Computed values

[HSE06] (0001) Al4Ir3 surface in R-3m, #166, t_film = 20.2 Å (remark: doubtful: it includes the strain energy of another functional's geometry): surface energy = 1.7 J/m2
[HSE03] MnYBaS4 in P2_1/m, #11, cesium on the barium site, on 1 of 4 sublattice sites: net spin moment of the cell = 15 μB, largest spin moment on one atom = 3.623 μB
[r²SCAN] Ni4W in I4/m, #87, molybdenum on the tungsten site, 16.7% Mo-doped: lattice constant a = 5.683 Å, lattice constant c = 3.514 Å, mean distance from the doped site to its 12 nearest neighbours = 2.526 Å, change in volume per atom = -0.045 %
[HSE03] Pd2Ca4N in I4/mmm, #139: density of states within about 0.2 eV of the Fermi level = 0.425 states/eV per atom
[HSE06] (100) MnSc2Ge2 surface in P4/mbm, #127, t_film = 13.0 Å (remark: not the ground state): work function = 3.3 eV
[r²SCAN] Rb2AgBiCl6 (rubidium silver bismuth chloride) in I4/m, #87, (100) facet, t_film = 14.6 Å: electron affinity = 3.7 eV
[HSEsol] PtSnTaS6 in Cm, #8, sheet, 1 ML: calculated band gap = 0.0 eV
[PET-OMAD-S (machine-learned potential)] PdPtSi in Pnma, #62, neutral palladium antisite on the platinum site, 24-atom simulation cell, with respect to the elemental phases: formation energy = 0.0 eV
[vdW-DF3-opt2] AuPd3La2P4 in P-4m2, #115, neutral gold antisite on the palladium site (4-fold site), 40-atom simulation cell, with respect to the elemental phases (remark: doubtful: it includes the strain energy of another functional's geometry): formation energy = 0.9 eV
[LDA] ordered AuInTe0.25Se1.75 in Pm, #6: hole mass (harmonic mean over directions) = 0.513 m_e
[LDA] NbTi2ZrN4 in P4mm, #99, hafnium on the titanium site (site 1 of 2), on 1 of 8 sublattice sites: density of states within about 0.4 eV of the Fermi level = 0.434 states/eV per atom
[PBEsol] (010) PtCo3Fe surface in P2_1/m, #11, t_film = 5.4 Å: surface energy = 2.7 J/m2
[MACE-MPA-0 (machine-learned potential)] Co3Fe3Cr2Mn3Si5 in R3m, #160: volume = 11 Å³/atom
[LDA] Ga7P3As4 in Imm2, neutral As vacancy (site 2 of 4), 28-atom cell, from the pure elements (remark: doubtful: it includes the strain energy of another functional's geometry): formation energy = 3.1 eV
[HSE06] Zn2Mo3N in P4_132, #213, phosphorus on the nitrogen site, on 1 of 4 sublattice sites: calculated gap between filled and empty levels = 0.000 eV
[HLE17] Cr2Sr3O8 in R-3m, #166: density of states within about 0.4 eV of the Fermi level = 0.389 states/eV per atom, spin polarisation near the Fermi level = 100 %, largest spin moment on one atom = 1.109 μB